We ran LDA on BaCaHf2O6 [Fm-3m] (on the lattice of BaSrHf2O6) (remark: doubtful) and found that its hole mass (harmonic mean over directions) is 1.209 m_e.
When SiCl4 [I-43m] (at 0.5 GPa) is calculated with rev-vdW-DF2, the hole mass (harmonic mean over directions) is 1.791 m_e and the median energy of the optical transitions is 9.872 eV.
When Ba2SrTi3O9 [Cm] is calculated with optB88-vdW (remark: doubtful), the hole mass (harmonic mean over directions) is 1.182 m_e.
We ran PBEsol+D3 on BNH5Br [Cmc2_1] (remark: doubtful) and found that its hole mass (harmonic mean over directions) is 1.496 m_e.
We ran SCAN+rVV10 on BaPrAlO4 [I4mm] and found that its hole mass (harmonic mean over directions) is 3.659 m_e and its largest spin moment on one atom is 1.889 μB.
We ran PBEsol+U on ordered Mg0.75Hg0.25S0.75Se0.25 [Amm2] and found that its hole mass (harmonic mean over directions) is 0.449 m_e.
When Bi6O8Se [R-3] (on the lattice of Bi6O8S) is calculated with PBEsol, the hole mass (harmonic mean over directions) is 1.694 m_e and the median energy of the optical transitions is 4.546 eV.
When Te2Se [P63mc] (+3% uniaxial strain along [0001]) is calculated with rev-vdW-DF2, the hole mass (harmonic mean over directions) is 0.263 m_e, the energy relative to the unstrained cell is 2.237 meV/atom and the uniaxial stress, positive in tension is 0.789 GPa.